Cu (111), bare, reaction RuO4 → RuO3* + O* at a full inhibitor layer of (dimethylamino)dimethyl(octyl)silane (bound by SiMe2(nOct)(NMe2) → SiC12H28N* + ½ H2; 1.3 per nm²), 1.48 nm² cell / optB88-vdW//r2SCAN+rVV10 (remark: not checked against measurements) / transition-state energy (relative to the separated reactants) -2.25 eV / activation barrier (from the adsorbed state) 0.83 eV / shift of the transition-state energy by the inhibitor (inhibited less uninhibited surface, each at its best site) -0.35 eV / reaction energy (from the separated reactants to the adsorbed products) -2.26 eV
pristine TiN(100), reaction Mo(cht)(CO)3 → Mo(cht)(CO)2* + CO* (Mo(cht)(CO)3 = tricarbonyl(cycloheptatriene)molybdenum) at a full inhibitor layer of butanethiol (bound by BuSH → C4H9S* + ½ H2; 5.6 per nm²), 1.78 nm² cell / optB88-vdW//r2SCAN+rVV10 (remark: not checked against measurements; from a constrained structure, not a true saddle; its electronic state is in doubt; the reference layer relaxed to a lower form) / transition-state energy (relative to the separated reactants) 6.43 eV / activation barrier (from the adsorbed state) 7.02 eV / shift of the transition-state energy by the inhibitor (inhibited less uninhibited surface, each at its best site) 7.28 eV
a-Si₃N₄ slab terminated by NH₂ (4.3 nm⁻²) and NH (4.3 nm⁻²), reaction N-H* + Mo(MeCp)(CO)2(NO) → N-Mo(CO)2(NO)* + MeCpH (Mo(MeCp)(CO)2(NO) = dicarbonyl(methylcyclopentadienyl)(nitrosyl)molybdenum) at a full inhibitor layer of acetic acid (bound by AcOH + NH2* → C2H3O2* + NH3; 4.3 per nm²), less one molecule per cell,, 1.16 nm² cell / rev-vdW-DF2//r2SCAN+rVV10 (remark: not checked against measurements; its edge-sharing tetrahedra may be unusually reactive; one patch of a glass that a learned potential made; the slab has a lower form) / transition-state energy (relative to the separated reactants) 1.70 eV / activation barrier (from the adsorbed state) 2.42 eV / shift of the transition-state energy by the inhibitor (inhibited less uninhibited surface, each at its best site) 0.97 eV / reaction energy (from the separated reactants to the adsorbed products) 1.33 eV / reaction energy (from the separated reactants to the separated products) 1.14 eV
amorphous HfO₂ with 6.7 OH/nm², reaction O-H* + HfCl4 → O-HfCl3* + HCl at a full inhibitor layer of acetylacetone (enol) (bound by Hacac + OH* → C5H7O2* + H2O; 3.3 per nm²), 1.19 nm² cell / ωB97M-V//r2SCAN+rVV10 (remark: not checked against measurements; one patch of a glass that a learned potential made; the top may be a constrained point on the way into the layer) / transition-state energy (relative to the separated reactants) -0.22 eV / shift of the transition-state energy by the inhibitor (inhibited less uninhibited surface, each at its best site) 1.38 eV
organosilicate glass (SiCOH) with CH2 as a quarter of its bridges (modelled as Si32C16O48H32), reaction Si-O + HCl → Si-Cl + H-O of one molecule with one Si-O bond, at one 1.62 Å bond picked as typical, with the attacked Si bonded to 4 O, and the leaving O to 2 Si at an angle of 144° to the bond / r2SCAN+rVV10 (remark: barely checked against measurements; the glass is a bond-switching model; probably about 0.2 eV too low, to judge by coupled cluster on molecules; the attacked bond doesn't fully break) / transition-state energy (relative to the free gas and the empty glass) 1.41 eV / activation barrier (from the molecule's lowest state beside the bond) 1.76 eV
hydroxylated ZrO₂(1̄11) in the monoclinic phase, with 4.5 bridging OH/nm², reaction O-H* + MoO2Cl2 → O-MoOCl2(OH)*, 1.33 nm² cell / HSE06-D3(BJ)//r2SCAN+rVV10 (remark: r2SCAN+rVV10 missed its lab check on barriers) / transition-state energy (relative to the separated reactants) -1.65 eV
W (110), bare, reaction Hf(NMe2)4 → C8H23HfN4* + H* (by C-H scission; Hf(NMe2)4 = tetrakis(dimethylamido)hafnium) at a full inhibitor layer of benzotriazole (bound by benzotriazole → C6H5N3*; 2.0 per nm²), 1.48 nm² cell / r2SCAN+rVV10 (remark: not checked against measurements) / transition-state energy (relative to the separated reactants) -0.28 eV / activation barrier (from the adsorbed state) 0.85 eV / shift of the transition-state energy by the inhibitor (inhibited less uninhibited surface, each at its best site) 3.34 eV / reaction energy (from the separated reactants to the adsorbed products) -0.75 eV
amorphous SiO₂ network, reaction Si-O + HCl → Si-Cl + H-O of one molecule with one Si-O bond, lowest found in a search over such bonds / r2SCAN+rVV10 (remark: barely checked against measurements; a learned potential made the glass; probably about 0.2 eV too low, to judge by coupled cluster on molecules; a higher saddle may lie on the way) / transition-state energy (relative to the free gas and the empty glass) 0.68 eV
bare Pt(111), reaction HfCp2Me2 → Hf(C5H5)Me2* + C5H5* (HfCp2Me2 = bis(cyclopentadienyl)dimethylhafnium), 1.07 nm² cell / RPBE//r2SCAN+rVV10 (remark: r2SCAN+rVV10 missed its lab check on barriers; a higher saddle may lie on the way; its electronic state is in doubt) / transition-state energy (relative to the separated reactants) 1.13 eV
amorphous HfAl₂O₅ network, reaction Al-O + NH3 → Al-NH2 + H-O of one molecule with one Al-O bond, lowest found in a search over such bonds / PBE0-D3(BJ) on r2SCAN+rVV10 geometries (remark: barely checked against measurements; a learned potential made the glass; probably about 0.2 eV too low, to judge by coupled cluster on molecules; the search is unsure in glasses with a metal; includes a lasting rearrangement of the glass) / transition-state energy (relative to the free gas and the empty glass) 0.53 eV
amorphous Al₂O₃ with 7.2 OH/nm², reaction [C2H5O]* + MoF6 → F* + [C2H5O]MoF5 at a full inhibitor layer of ethanol (bound by EtOH + OH* → C2H5O* + H2O; 5.4 per nm²), less one molecule per cell,, 1.11 nm² cell / rev-vdW-DF2//r2SCAN+rVV10 (remark: not checked against measurements; from a constrained structure, not a true saddle; one patch of a glass that a learned potential made; the slab has a lower form) / transition-state energy (relative to the separated reactants) -0.28 eV / activation barrier (from the adsorbed state) 0.43 eV
Cu₂O(100) with 5.6×10¹⁴ cm⁻² bridging OH (copper native oxide model), reaction O-H* + AlMe2(OiPr) → O-AlMe(OiPr)* + CH4 (AlMe2(OiPr) = isopropoxodimethylaluminium), 1.43 nm² cell / rev-vdW-DF2//r2SCAN+rVV10 (remark: r2SCAN+rVV10 missed its lab check on barriers) / transition-state energy (relative to the separated reactants) -0.87 eV
amorphous Ta2O5, reaction Ta-O + HF → Ta-F + H-O of one molecule with one Ta-O bond, at one 2.01 Å bond picked for a low transition state, with the attacked Ta bonded to 5 O, and the leaving O to 3 Ta at angles of 100° and 141° to the bond / r2SCAN+rVV10 (remark: barely checked against measurements; a learned potential made the glass; probably about 0.2 eV too low, to judge by coupled cluster on molecules; the search is unsure in glasses with a metal; the attacked bond doesn't fully break) / transition-state energy (relative to the free gas and the empty glass) -0.26 eV / activation barrier (from the molecule's lowest state beside the bond) 0.44 eV
Ru (0001), bare, reaction Hf(NMe2)4 → C8H23HfN4* + H* (by C-H scission; Hf(NMe2)4 = tetrakis(dimethylamido)hafnium) at a full inhibitor layer of (dimethylamino)trimethylsilane (bound by SiMe3(NMe2) → SiC5H14N* + ½ H2; 1.9 per nm²), less one molecule per cell,, 1.57 nm² cell / r2SCAN+rVV10 (remark: not checked against measurements; an unconfirmed saddle; the inhibitors move aside, over an unknown barrier) / transition-state energy (relative to the separated reactants) -2.44 eV / shift of the transition-state energy by the inhibitor (inhibited less uninhibited surface, each at its best site) 1.13 eV
a-SiN:H ([H] = 20 at.%, cell composition Si₄₄N₆₂H₂₆), reaction Si-N + H2S → Si-SH + H-N of one molecule with one Si-N bond, at one 1.77 Å bond picked as typical, with the attacked Si bonded to 1 H and 3 N, and the leaving N to 3 Si at angles of 106° and 126° to the bond / PBE0-D3(BJ) on r2SCAN+rVV10 geometries (remark: barely checked against measurements; the glass is a bond-switching model; other bonds change too; probably about 0.2 eV too low, to judge by coupled cluster on molecules; the highest of 2 saddles; a higher saddle may lie on the way) / transition-state energy (relative to the free gas and the empty glass) 1.95 eV / activation barrier (from the molecule's lowest state beside the bond) 0.92 eV
amorphous SiCN:H with a hydrogen content of 39 at.% (simulation cell Si₃₆N₂₂C₂₈H₅₄), reaction Si-CH3 + CH3OH → Si-OCH3 + CH4 of one molecule with one Si-CH3 bond, at one 1.86 Å bond picked as typical, with the attacked Si bonded to 3 N and 1 C, and the leaving C to 3 H and 1 Si at angles of 109°, 112° and 113° to the bond / PBE0-D3(BJ) on r2SCAN+rVV10 geometries (remark: barely checked against measurements; the glass is a bond-switching model; probably about 0.2 eV too low, to judge by coupled cluster on molecules) / transition-state energy (relative to the free gas and the empty glass) 1.86 eV / activation barrier (from the molecule's lowest state beside the bond) 2.43 eV
bare Mo(110), reaction MoCl5 → MoCl4* + Cl* at a full inhibitor layer of diethyl sulfide (bound by Et2S → C2H5S* + C2H5*; 2.6 per nm²), less one molecule per cell,, 1.54 nm² cell / r2SCAN+rVV10 (remark: not checked against measurements; an unconfirmed saddle; the inhibitors move aside, over an unknown barrier; the reference layer relaxed to a lower form) / transition-state energy (relative to the separated reactants) -6.42 eV / activation barrier (from the adsorbed state) 0.20 eV
amorphous Na2Si2O5, reaction Si-O + H2O → Si-OH + H-O of one molecule with one Si-O bond, lowest found in a search over such bonds / PBE0-D3(BJ) on r2SCAN+rVV10 geometries (remark: barely checked against measurements; a learned potential made the glass; probably about 0.2 eV too low, to judge by coupled cluster on molecules; the search is unsure in glasses with a metal; the attacked bond doesn't fully break) / transition-state energy (relative to the free gas and the empty glass) 0.08 eV
porous OSG (SiCOH) with CH3/Si = 2/3 (Si₂₇C₁₈O₄₅H₅₄ cell), reaction Si-O + HF → Si-F + H-O of one molecule with one Si-O bond, at one 1.63 Å bond picked for a low product, with the attacked Si bonded to 3 O and 1 C, and the leaving O to 2 Si at an angle of 138° to the bond / PBE0-D3(BJ) on r2SCAN+rVV10 geometries (remark: barely checked against measurements; the glass is a bond-switching model; probably about 0.2 eV too low, to judge by coupled cluster on molecules; the highest of 2 saddles) / transition-state energy (relative to the free gas and the empty glass) 0.95 eV / activation barrier (from the molecule's lowest state beside the bond) 1.28 eV
amorphous HfSiO₄ network, reaction Hf-O + NH3 → Hf-NH2 + H-O of one molecule with one Hf-O bond, lowest found in a search over such bonds / r2SCAN on r2SCAN+rVV10 geometries (remark: barely checked against measurements; a learned potential made the glass; probably about 0.2 eV too low, to judge by coupled cluster on molecules; the search is unsure in glasses with a metal; the attacked bond doesn't fully break) / transition-state energy (relative to the free gas and the empty glass) 0.01 eV
borophosphosilicate glass (BPSG) with 3 B and 2 P atoms per 14 Si atoms (Si₂₈B₆P₄O₇₅ cell), reaction P=O + NH3 → P(NH2)-OH of one molecule with one P=O bond, mean over 3 typical bonds / r2SCAN+rVV10 (remark: barely checked against measurements; the glass is a bond-switching model; probably about 0.2 eV too low, to judge by coupled cluster on molecules) / transition-state energy (relative to the free gas and the empty glass) 1.39 eV
SiBCN (amorphous, 8 at% H, model formula Si₂₈B₂₄N₅₄C₈H₁₀), reaction B-N + HF → B-F + H-N of one molecule with one B-N bond, lowest found in a search over such bonds / r2SCAN on r2SCAN+rVV10 geometries (remark: barely checked against measurements; the glass is a bond-switching model; this glass's gap and easiest reactions may be those of defects; probably about 0.2 eV too low, to judge by coupled cluster on molecules; the molecule may have easier ways to react; the attacked bond doesn't fully break) / transition-state energy (relative to the free gas and the empty glass) -0.44 eV
Co (0001), bare, reaction Hf(NMe2)4 → C8H23HfN4* + H* (by C-H scission; Hf(NMe2)4 = tetrakis(dimethylamido)hafnium) at a full inhibitor layer of ethanol (bound by EtOH → C2H5O* + ½ H2; 5.4 per nm²), 1.47 nm² cell / rev-vdW-DF2//r2SCAN+rVV10 (remark: not checked against measurements; an unconfirmed saddle; the inhibitors move aside, over an unknown barrier) / transition-state energy (relative to the separated reactants) 1.28 eV / activation barrier (from the adsorbed state) 1.86 eV
a-SiOₓ (x = 1.75, Si₄₀O₇₀ model), reaction Si-O + HF → Si-F + H-O of one molecule with one Si-O bond, at one 1.62 Å bond picked as typical, with the attacked Si bonded to 4 O, and the leaving O to 2 Si at an angle of 135° to the bond / r2SCAN on r2SCAN+rVV10 geometries (remark: barely checked against measurements; the glass is a bond-switching model; probably about 0.2 eV too low, to judge by coupled cluster on molecules; the attacked bond doesn't fully break; a higher saddle may lie on the way) / transition-state energy (relative to the free gas and the empty glass) 1.15 eV / activation barrier (from the molecule's lowest state beside the bond) 1.49 eV